DFT results

When Pt5Au (P4/mmm) (-1.2% biaxial strain in the (001) plane) is calculated with SevenNet-0 (machine-learned potential) (remark: without LO-TO splitting), the highest optical phonon frequency at Γ is 125 cm-1.

When LaTiSi (P4/nmm) is calculated with PBEsol (remark: without LO-TO splitting), the highest optical phonon frequency at Γ is 308 cm-1.

We ran PBEsol on tetragonal ordered Mg<sub>0.5</sub>Zn<sub>0.5</sub>Se (I-42d) (remark: without LO-TO splitting) and found that its highest optical phonon frequency at Γ is 291 cm-1.

When wurtzite CdSe (-2% biaxial strain in the (10-10) plane) is calculated with LDA (remark: without LO-TO splitting), the highest optical phonon frequency at Γ is 200 cm-1.

We ran r2SCAN on tetragonal FSSc (P4/nmm) (on the lattice of YSF) (remark: without LO-TO splitting) and found that its highest optical phonon frequency at Γ is 315 cm-1.

When monoclinic ordered WSi<sub>0.5</sub>Ge<sub>0.5</sub> (P2/m) is calculated with HSE06 (remark: without LO-TO splitting), the highest optical phonon frequency at Γ is 379 cm-1.

We ran Stillinger-Weber (force field) on rhombohedral ordered Hg<sub>0.2</sub>Zn<sub>0.8</sub>Se<sub>0.4</sub>Te<sub>0.6</sub> (R3m) (remark: without LO-TO splitting) and found that its highest optical phonon frequency at Γ is 314 cm-1.

When orthorhombic AlN<sub>7</sub>Sc<sub>6</sub> (Immm) (+0.8% biaxial strain in the (001) plane) is calculated with r2SCAN (remark: without LO-TO splitting), the highest optical phonon frequency at Γ is 707 cm-1.